Computed values

When PdNb2Se6 [C2/m] is calculated with optB88-vdW (remark: doubtful: it includes the strain energy of another functional's geometry), the formation energy is -0.68 eV/atom. When Ga<sub>3</sub>In<sub>3</sub>N<sub>3</sub>PAs<sub>2</sub> [P1, no. 1] is calculated with HSE06 hybrid DFT (remark: doubtful: it includes the strain energy of another functional's geometry), the formation energy is 0.02 eV/atom. When Pb<sub>6</sub>Pt<sub>2</sub>SrBa [Amm2, no. 38] is calculated with DFT-LDA (remark: doubtful: it includes the strain energy of another functional's geometry), the formation energy is -0.44 eV/atom. We ran rSCAN on MgSc6Sn [P-6m2] (remark: doubtful: it includes the strain energy of another functional's geometry) and found that its formation energy is -0.24 eV/atom. When NbW<sub>2</sub>TiO<sub>8</sub> [Imm2, no. 44] is calculated with TM (remark: doubtful: it includes the strain energy of another functional's geometry), the formation energy is -2.32 eV/atom. We ran DFT (PBEsol) on Al<sub>2</sub>PdPtBa [Cmme, no. 67] (remark: doubtful: it relaxed to a cell whose proportions differ from the given one's by over 8%) and found that its formation energy is -0.80 eV/atom. When GaAl<sub>3</sub>Pt<sub>4</sub>Ti<sub>4</sub>Li<sub>4</sub> [I4mm, no. 107] is calculated with TM (remark: doubtful: it includes the strain energy of another functional's geometry), the formation energy is -0.49 eV/atom. When Ti<sub>5</sub>Si [Cmmm, no. 65] is calculated with r2SCAN meta-GGA, the formation energy is -0.29 eV/atom. We ran DFT (PBEsol) on In<sub>2</sub>CdCu<sub>2</sub>Se<sub>5</sub> [Cm, no. 8] and found that its formation energy is -0.43 eV/atom. When Sb<sub>4</sub>Te<sub>4</sub>SeS<sub>3</sub> [P1, no. 1] is calculated with DFT (PBEsol), the formation energy is -0.13 eV/atom. When Ag<sub>2</sub>Mg<sub>5</sub>Ca [Immm, no. 71] is calculated with AM05 (remark: doubtful: it includes the strain energy of another functional's geometry), the formation energy is -0.13 eV/atom. We ran r2SCAN+D3(BJ) on Nb<sub>3</sub>TaS<sub>8</sub> [R3m, no. 160] and found that its formation energy is -1.27 eV/atom.